First-principles data

compound  symmetry  case  functional  result
Zn<sub>3</sub>Ru<sub>8</sub>Te<sub>19</sub>  No. 31  gap: HSE06, wavelength: 365, period: 100, width: 30, height: 150  r2SCAN+rVV10 with the gap of HSE06, with independent particles  refractive index n of the film at 365 nm 4.11; k<sub>film</sub>(365 nm) 2.39
Mg<sub>13</sub>GeO<sub>12</sub>  No. 166  -  r2SCAN  G 111 GPa; Young modulus 267 GPa